Formula	Symmetry	System	Theory	Remark	Result
iridium	No. 225	helium interstitial (He_i), lowest-energy site, relative to He gas	r2SCAN+rVV10 on rescaled r2SCAN geometries	not checked against measurements	E_sol (no ZPE) 6.69 eV; dissolution energy with r2SCAN zero-point correction 6.80 eV
amorphous InGaZnO4 with 6.9 OH per nm²	-	intact adsorbed SiCl4, coverage 0.86 per nm²	r2SCAN on r2SCAN+rVV10 geometries	one small patch, and a learned potential made the glass; the surface is metastable, as it has a lower form; at best metastable, as a reacted form is lower	change in the vacuum energy level from the adsorbate-free to the adsorbate-covered surface 0.75 eV
isolated neutral Ba–W diatomic system	-	lowest state found, referenced to the free atoms	scalar-relativistic MP2	not checked against measurements; lacks spin-orbit coupling, which matters here; less sure, as one determinant describes the pair poorly	pair potential V(r) at r = 2 Å 2.155 eV; pair potential V(r) at r = 2.2 Å 0.589 eV; pair potential V(r) at r = 2.4 Å -0.234 eV; pair potential V(r) at r = 2.6 Å -0.561 eV
isolated neutral Ca–Mo diatomic system	-	head-on impact, CM-frame energies, lowest electronic state obtained	scalar-relativistic LDA	not checked against measurements	minimum approach distance at an energy of 1000 eV 0.569 Å; minimum approach distance at an energy of 3000 eV 0.3901 Å
hydroxylated monoclinic ZrO2(-111), with 4.5 bridging OH per nm²	-	C atom (in C7H12HfNO; bonded to 3 H and N; one of 2 alike) of the adsorbed product of the step O-Hf(C5H5)(NMe2)2* + H2O → O-Hf(C5H5)(NMe2)(OH)* + HNMe2 (earlier: HfCp(NMe2)3 binds at O-H and loses NMe2 as HNMe2), coverage 0.75 per nm²	r2SCAN on r2SCAN+rVV10 geometries	the product may have lower forms	initial-state Bader charge of C (no core hole) 0.33 e; net Bader charge of the core-ionized carbon atom, core-hole charge included -0.78 e; increase in the adsorbate's Bader electron population with the core hole (an overestimate of the charge transfer) 0.15
GaAl7N8	No. 8	chromium incorporated on the gallium sublattice (Cr_Ga), ordered phase of the alloy	DFT-HSE06	-	minimum Cr–N interatomic distance in charge state -1 2.02 Å; magnitude of the Cr displacement from its lattice site for defect charge -1 0.02 Å; minimum Cr–N interatomic distance in charge state -2 2.11 Å; magnitude of the Cr displacement from its lattice site for defect charge -2 0.11 Å
amorphous HfO2 film surface with an areal OH density of 6.7/nm²	-	reaction O-H* + Ru(EtCp)2 → O-Ru(EtCp)* + EtCpH (Ru(EtCp)2 = bis(ethylcyclopentadienyl)ruthenium) at a full inhibitor layer of acetylacetone (enol) (bound by Hacac + OH* → C5H7O2* + H2O; 3.3 per nm²), less one molecule per cell,, 1.19 nm² periodic slab model	rev-vdW-DF2//r2SCAN+rVV10	not checked against measurements; a higher saddle may lie on the way; from a constrained structure, not a true saddle; one patch of a glass that a learned potential made	ΔETS (vs. separated reactants) 2.48 eV; change in transition-state energy on inhibition, inhibited minus uninhibited, most favourable site on each surface 1.66 eV
Al(N(CH3)2) adsorbed on Al-terminated θ-CuAl2(001) precovered with 13.7 O per nm²	-	periodic surface cell of 1.46 square nanometres	rev-vdW-DF2	the surface itself rearranges; the layer rearranges into a lower form than its reference; may include a further rebuilding of the surface	net Bader charge of the adsorbate 1.71 e; work-function difference between the surface with and without the adsorbate -0.22 eV; harmonic ν_max of the adsorbate 2986 cm^-1
methyl-terminated amorphous SiO2 with residual OH (2.8 Si-CH3 and 1.4 OH per nm²), a model of SiOCH	-	bis(cyclopentadienyl)ruthenium adsorbed on a full inhibitor layer of bis(dimethylamino)dimethylsilane (bound by SiMe2(NMe2)2 + H* → SiC4H12N* + C2H7N; 0.7 per nm²), in-plane cell area 1.45 nm², pressure of the gas 10 Pa	transition-state theory on r2SCAN+rVV10	not checked against measurements; one patch of a glass that a learned potential made; the slab may have a lower form; with estimated vibrations	log10 of the equilibrium fractional coverage by the intact molecule at 250 °C, ignoring reactions -7.2
reaction Ru(EtCp)(dmpd)* → Ru(dmpd)* + (EtCp)* on Ru(0001)	-	dmpd: 2,4-dimethylpentadienyl	RPBE//rev-vdW-DF2	this method puts whole depositions too far uphill; an adsorbed state has a lower form, perhaps behind a barrier	energy change of the surface reaction, each species adsorbed on its own -1.31 eV
the reaction Al(CH3CH(CH2)CH3)2(EtCp)* → Al(CH3CH(CH2)CH3)2* + (EtCp)* on Al/Co-terminated CoAl(110)	-	-	harmonic transition-state theory on optB88-vdW//rev-vdW-DF2	the same calculation in rev-vdW-DF2 missed its lab check on barriers	log10 of the reverse reaction rate per site in s⁻¹ at unit coverages and 300 °C 5.2; log10 of the reactive sticking coefficient at 300 °C 0.0
titanium	No. 194	fluorine interstitial (F_i), HF and H2 partial pressures of 1 bar each, compound formation neglected	RPBE on rescaled r2SCAN geometries	not checked against measurements	base-10 logarithm of the solid solubility of fluorine at 800 °C in atoms per matrix atom -2.6
initially bare β-Si3N4(10-10), after adsorbing 13.6 Cl per nm²	-	1.32 nm² cell	r2SCAN+rVV10	a rebuilt layer, which a real surface needn't reach	E_VBM − E_vac for the upper half of the slab -5.47 eV; lowest unoccupied eigenvalue of the upper half of the slab, aligned to the vacuum level -4.95 eV
the reaction CH3CHCH* → CH2CHCH* + H* on Si-terminated PtSi(011) (axes b < a < c)	-	-	optB88-vdW//rev-vdW-DF2	the same calculation in rev-vdW-DF2 missed its lab check	activation energy from the adsorbed reactant 0.86 eV
gas-phase abstraction pathway from SiF4 + CH3 to SiF3 + CH3F	-	-	transition-state theory with Eckart tunneling on PBE0-D3(BJ)//ωB97X-D3(BJ)	-	log10 k at 100 °C (high-pressure limit, k in cm³ molecule⁻¹ s⁻¹) -47.6; log10 k at 200 °C (high-pressure limit, k in cm³ molecule⁻¹ s⁻¹) -40.1; log10 k at 300 °C (high-pressure limit, k in cm³ molecule⁻¹ s⁻¹) -35.2; log10 k at 400 °C (high-pressure limit, k in cm³ molecule⁻¹ s⁻¹) -31.7
regular network Al-O bond near the interface of a-In3GaZn2O8 with an a-Al2O3 overlayer	-	0.0 Å into the amorphous Al2O3 from interface 1, total charge 0, reaction: among the atoms of Al-O + HF, a step that breaks Zn-O, Zn-O, O-H, O-Al and Al-O and forms Ga-O, Zn-O, Zn-O, Zn-O, O-H and Al-O	r2SCAN+rVV10	one path at one site in one model; may include a change elsewhere in the stack; not checked against measurements	total-energy change from initial to final state -0.19 eV